single-layer NbOI2-type NbOFCl in which Cl and F occupy alternate bridge sites and each short metal pair straddles a bridging Cl, coherent polarization switching at fixed lattice, s = path length over all atoms | r2SCAN+rVV10 (remark: not checked against measurements) | polar displacement of the metals along the metal-oxygen chain axis at s = 0.04 Å 0.10 Å | polar displacement of the metals along the metal-oxygen chain axis at s = 0.08 Å 0.08 Å | polar displacement of the metals along the metal-oxygen chain axis at s = 0.12 Å 0.06 Å | polar displacement of the metals along the metal-oxygen chain axis at s = 0.2 Å 0.01 Å | polar displacement of the metals along the metal-oxygen chain axis at s = 0.26 Å 0.00 Å